Calculated properties

amorphous SiO2/largely crystalline HfO2 with an oxide layer of 75% Sr and 25% Ta was studied in r2SCAN meta-GGA (remark: a learned potential made the glass), where its threshold shift equals -0.908 V, its added thickness equals 2.672 Å and its energy per cation from its crystalline oxide equals -0.965 eV.
Within r2SCAN meta-GGA, an a-SiO₂/largely crystalline HfO₂ stack with a dipole layer of 75% Ca/25% In oxide (remark: a learned potential made the glass) is found to have a threshold shift of -0.703 V, an added thickness of 2.115 Å and an energy per cation from its crystalline oxide of -0.408 eV.